Simulation summary

## BiIn<sub>3</sub>S<sub>6</sub> [P2<sub>1</sub>/m, No. 11]
r2SCAN results
E<sub>f</sub>: -0.7 eV atom⁻¹

## Fr<sub>3</sub>Cu<sub>3</sub>Sb<sub>2</sub> [R-3m, No. 166]
r2SCAN+SOC results
E<sub>f</sub>: -0.2 eV atom⁻¹

## RhPt<sub>3</sub>Zn<sub>4</sub> [P4/mmm, No. 123]
OFR2 results
remark: doubtful: it includes the strain energy of another functional's geometry
E<sub>f</sub>: -0.5 eV atom⁻¹

## Sc<sub>3</sub>RuCoAlGa<sub>3</sub> [P-6, No. 174]
r2SCAN results
E<sub>f</sub>: -0.6 eV atom⁻¹